Computed values

## TiTa8Te (space group P4/nmm), compare: mixture
LDA results
volume in LDA: 17.94 Å³ per atom
formation energy in LDA: -0.128 eV per atom